## a bilayer of GaSe-type Ga2SSe (S-Ga-Ga-Se from the bottom) on GaSe sliding from AbbA BccB to AbbA CaaC stacking, sites lettered from the bottom, anions in capitals, strained to a common lattice
LDA results
remark: not checked against measurements; the LDA lacks long-range dispersion
interlayer binding energy (in AbbA BccB stacking): 8.84 meV/Å²

## a 6-layer stack of MoS2 in AbA BcB AbA CaC BcB CaC stacking, sites lettered from the bottom, anions in capitals
rev-vdW-DF2 results
remark: not checked against measurements; this method probably binds layers somewhat too strongly
interlayer binding energy per unit area per interface: 22.66 meV/Å^2

## a 3-layer stack of GaSe in AbbA BccB CaaC stacking, sites lettered from the bottom, anions in capitals
rev-vdW-DF2 results
remark: not checked against measurements; sensitive to the choice of valence shells
interlayer binding energy per unit area per interface: 15.63 meV/Å^2